crystal & case & theory & remark & result \\
\hline
reaction ZrF* + H* → Zr* + HF* on Al-terminated D023-ZrAl3(110) & - & optB88-vdW//rev-vdW-DF2 & this method puts whole depositions too far uphill & reaction energy at infinite separation of the adsorbed species 2.67 eV \\
hydroxylated rutile SnO$_2$(110) with 4.7 terminal OH and 4.7 bridging OH per nm² & reaction O-H* + O-Sn(tBu)(NMe2)2* → (O)2Sn(tBu)(NMe2)* + HNMe2 (later ligand exchange; following O-H* + Sn(tBu)(NMe2)3 → O-Sn(tBu)(NMe2)2* + HNMe2; the grafted Sn is bonded to one O of the surface), A = 1.29 nm² per surface cell & RPBE//r2SCAN+rVV10 & not checked against measurements; sensitive to the slab's thickness & reaction energy ΔE$_r$ to the isolated products -0.54 eV; overall reaction energy to separated products, best site found -0.66 eV; ΔE(ads. products), pre-desorption reaction energy -0.35 eV; desorption energy of the gas-phase product -0.19 eV \\
TiN(100) clean surface & reaction SiH2Cl2 → SiH2Cl* + Cl* (dissociative adsorption), A = 1.16 nm² per surface cell & rev-vdW-DF2//r2SCAN+rVV10 & not checked against measurements; its electronic state is in doubt & reaction energy from separated reactants to product -1.37 eV; reaction energy relative to the separated reactants, product at the best site found -1.61 eV \\
clean Y$_2$O$_3$(111) slab with the bixbyite structure & ligand transfer O* + CF4 → O-CF3* + F*, which hands F to a top Y atom (originally bonded to 5 O), surface area of 1.94 nm² per cell & HSE06-D3(BJ)//r2SCAN+rVV10 & not checked against measurements; the ligand ends on another atom & reaction energy relative to the separated reactants -3.23 eV \\
elementary step MoN(PF$_3$)$_2$* → MoN(PF$_3$)* + PF$_3$* on the Mo/N termination of β-Mo$_2$N(001) & - & rev-vdW-DF2 & this method puts whole depositions too far uphill; a ligand is bound by another atom than usual & reaction energy at infinite separation of the adsorbed species -0.07 eV \\
reaction cyclo[C(CCHO)CCHCHCH]* → cyclo[C(CCH)CCHCHCH]* + O* on Rh(211) precovered with 15.0 O per nm² & in-plane cell area 1.07 nm² & rev-vdW-DF2 & not checked against measurements; the surface itself rearranges; the layer rearranges into a higher form than its reference, and a lower one may exist; the search may have missed a lower arrangement of the layer & reaction energy at infinite separation of the adsorbed species 1.67 eV \\
α-cristobalite SiO$_2$(101) surface with 4.9 single silanol groups/nm² & reaction Sn-O-H* + Ti(OMe)4 → Sn-O-Ti(OMe)3* + MeOH (next cycle's ligand exchange; following O-H* + SnCl4 → O-SnCl3* + HCl and then O-SnCl3* + H2O → O-SnCl2(OH)* + HCl and then O-SnCl2(OH)* + H2O → O-SnCl(OH)2* + HCl and then O-SnCl(OH)2* + H2O → O-Sn(OH)3* + HCl; the grafted Sn is bonded to one O and one OH of the surface), in-plane supercell area of 1.63 nm² & r2SCAN+rVV10 & not checked against measurements; other bonds change too; the starting surface has a lower form & ΔE$_{rxn}$ (separated reactants → separated products) -0.47 eV; ΔE (separated reactants → adsorbed products, before desorption) -1.59 eV; E$_{des}$ of the gas-phase product 1.12 eV \\
reaction AlH2(dmap)* → AlH(dmap)* + H* on Ni(111) & dmap: 1-dimethylamino-2-propoxide & rev-vdW-DF2 & this method puts whole depositions too far uphill & reaction energy at infinite separation of the adsorbed species 0.45 eV \\
the reaction CH3CHCHC* → CH2CHCHC* + H* on Ni/Si-terminated NiSi(010) (axes b < a < c) & - & optB88-vdW//rev-vdW-DF2 & not checked against measurements & reaction energy at infinite separation of the adsorbed species 0.02 eV \\
(100) silicon with a 2×1 dimer reconstruction and every dimer atom singly H-terminated & etch step (*Si)2(*SiH)SiH + H2O2(g) → (*Si)(*SiH)SiH(OH) + *Si(OH) (H2O2 breaking the Si-Si back bond; biaxially strained by -2%), simulation cell of 1.14 nm² & rev-vdW-DF2//r2SCAN+rVV10 & not checked against measurements & product energy relative to the separated reactants -3.72 eV \\
reaction SiH3CH3* → CH3* + SiH3* on Si-terminated IrSi(011) (axes b < a < c) precovered with 7.6 Si per nm² & in-plane cell area 1.57 nm² & RPBE//rev-vdW-DF2 & not checked against measurements & reaction energy at infinite separation of the adsorbed species -0.86 eV \\
transfer of one hydrogen atom from CH$_3$CH$_2$I* to the surface, leaving CH$_3$CHI*, on Ru(0001) initially covered with 1.9 EtCp groups/nm² & in-plane cell area 1.59 nm² & r2SCAN+rVV10//rev-vdW-DF2 & not checked against measurements & reaction energy at infinite separation of the adsorbed species 1.47 eV \\
the reaction Cu(hfac)(vtms)* → Cu(vtms)* + hfac* on Al/Cu-terminated θ-CuAl2(101) & hfac: hexafluoroacetylacetonate, vtms: vinyltrimethylsilane, SiC5H12 & RPBE//rev-vdW-DF2 & this method puts whole depositions too far uphill; the surface itself rearranges & reaction energy at infinite separation of the adsorbed species -0.21 eV \\
NH$_2$/NH-terminated a-Si$_3$N$_4$ (4.3 NH$_2$ nm⁻², 4.3 NH nm⁻²) & etch step (*N)2SiF2 + HF(g) → (*N)SiF3 + *NH (HF breaking the Si-N back bond, with a neighbouring group of the surface as the proton's relay; once the site has reacted with 1 HF), reacting Si: initial d(Si-F) = 1.59, 1.61 Å, d(Si-N) = 1.73, 1.75 Å, 1.73 Å bond broken, 1.16 nm² supercell & r2SCAN+rVV10 & not checked against measurements; its edge-sharing tetrahedra may be unusually reactive; one patch of a glass that a learned potential made; one site of one small amorphous model; the surface is metastable, as it has a lower form & product energy relative to the separated reactants -0.26 eV \\
Ta$_3$N$_5$ with an amorphous structure & reaction Ta-N + H2 → Ta-H + H-N of one molecule with one Ta-N bond, one reaction site selected for a low transition state, bond length 2.2 Å, 6 N on the attacked Ta, 4 Ta on the leaving N, angles to that bond at N of 96°, 98° and 160° & PBE0-D3(BJ) on r2SCAN+rVV10 geometries & the same calculation in r2SCAN+rVV10 missed its lab check on reaction energies; a learned potential made the glass; other bonds change too; the search is unsure in glasses with a metal; the attacked bond doesn't fully break & energy of reaction from the separated gas molecule and glass, negative when energetically favored -0.32 eV \\
the reaction Zr(CH3O)(MeCp)* → Zr(CH3O)* + (MeCp)* on Si-terminated ZrSi2(021) (axes c < a < b) & - & RPBE//rev-vdW-DF2 & this method puts whole depositions too far uphill & reaction energy at infinite separation of the adsorbed species 0.89 eV \\
reaction Hf(NH3)Cp2* → Hf(NH2)Cp2* + H* on Hf/N-terminated HfN(100) & - & optB88-vdW//rev-vdW-DF2 & this method puts whole depositions too far uphill & reaction energy at infinite separation of the adsorbed species -1.42 eV \\
amorphous SiOₓ with x = 1.5 (modelled as Si44O66) & reaction Si-Si + H2 → Si-H + H-Si of one molecule with one Si-Si bond, at one 2.34 Å bond picked as typical, with the attacked Si bonded to 2 O and 2 Si, and the leaving Si to 4 Si at angles of 96°, 97° and 104° to the bond & rev-vdW-DF2 on r2SCAN+rVV10 geometries & the same calculation in r2SCAN+rVV10 missed its lab check on reaction energies; the glass is a bond-switching model & energy of reaction from the separated gas molecule and glass, negative when energetically favored 0.62 eV \\
hydrogen-terminated germanium (111) with one Ge-H bond per top-layer atom & etch step (*Ge)GeH3 + *Ge-H → *Ge + *Ge + GeH4(g) (GeH4 leaving, with a neighbour's H; once the site has reacted with 2 H2), simulation cell of 1.25 nm² & HSE06-D3(BJ)//r2SCAN+rVV10 & r2SCAN+rVV10 missed its lab check on desorption; may include the relief of strain in an etched pit & reaction energy for infinitely separated products 1.26 eV; desorption energy E$_{des}$ of the volatile product 0.31 eV \\
GaN(0001) at θ(F) = 0.75 ML with respect to top-layer Ga & etch step *GaF + *N + HF(g) + HF(g) → *GaF-F + *N-H + HF(g), where F is shared with Ga (HF splitting its H-F bond over GaF and N, with a second HF as the proton's relay), initial d(N–Ga) = 1.95, 1.97, 1.98, 1.99 Å at one N site, 1.05 nm² supercell & rev-vdW-DF2//r2SCAN+rVV10 & not checked against measurements; other bonds change too; the polar slab has an unscreened field & ΔE$_{rxn}$ (separated reactants → separated products) -0.54 eV \\
the reaction Ni(cyclo[CCHCHCHCH])* → Ni* + cyclo[CCHCHCHCH]* on Al-terminated NiAl(100) & - & RPBE//rev-vdW-DF2 & this method puts whole depositions too far uphill & reaction energy at infinite separation of the adsorbed species -0.04 eV \\
otherwise clean GaAs(110), strained by +3.0% in its plane & reaction H* + H* → H2(g) (recombinative desorption) at two bonded surface atoms (Ga-H and As-H), 1.44 nm² cell & ωB97M-V//r2SCAN+rVV10 & not checked against measurements & reaction energy ΔE$_r$ to the isolated products 0.28 eV; ΔE(ads. products), pre-desorption reaction energy 0.17 eV; desorption energy of the gas-phase product 0.11 eV \\
CHCN* dissociation into CH* and CN* on the Al/Ru-terminated RuAl(110) surface & - & optB88-vdW//rev-vdW-DF2 & not checked against measurements & reaction energy at infinite separation of the adsorbed species -0.85 eV \\
*SiHN(CH$_3$)$_2$ → *SiN(CH$_3$)$_2$ + *H on the Si/Ti-terminated Ti$_5$Si$_3$(0001) facet & - & RPBE//rev-vdW-DF2 & not checked against measurements; the program warned about an electronic state & reaction energy at infinite separation of the adsorbed species -0.56 eV \\